DFT results

galena (PbS) (Fm-3m), Ir on Pb's site
functional: DD-RSH-CAM
nearest-neighbour distance d_NN of Ir (neighbour: S), charge +1: 2.41 angstrom
Ir off-site displacement, q = +1: 0.01 angstrom